compound; space group; method; result
Ca3Pt2Zn3; Pnma; r2SCAN; "Pt–Zn nearest-neighbor distance 2.53 angstrom; Ca–Zn nearest-neighbor distance 2.96 angstrom; Ca–Pt nearest-neighbor distance 3.02 angstrom"
FrEuO2; P63/mmc; r2SCAN; "Eu–O nearest-neighbor distance 2.39 angstrom; Fr–O nearest-neighbor distance 3.16 angstrom"
Sn4GaTe5; Immm; r²SCAN+rVV10; "Ga–Te nearest-neighbor distance 3.05 angstrom; Sn–Te nearest-neighbor distance 3.10 angstrom"
H8O8P2; Pccn; r²SCAN+rVV10; "H–O nearest-neighbor distance 1.01 angstrom; P–O nearest-neighbor distance 1.52 angstrom"
uranium dibismuthide; P4/nmm; r²SCAN+rVV10; "Bi–Bi nearest-neighbor distance 3.16 angstrom; U–Bi nearest-neighbor distance 3.23 angstrom"
KInS2; R-3m; r2SCAN; "In–S nearest-neighbor distance 2.67 angstrom; K–S nearest-neighbor distance 3.16 angstrom"
Bi7IrBr12; R-3m; r²SCAN+rVV10; "Bi–Ir nearest-neighbor distance 2.69 angstrom; Bi–Br nearest-neighbor distance 2.88 angstrom"
SnU2Na2Se6; C2/m; r²SCAN+rVV10; "U–Se nearest-neighbor distance 2.84 angstrom; Sn–Se nearest-neighbor distance 2.99 angstrom; Na–Se nearest-neighbor distance 3.01 angstrom"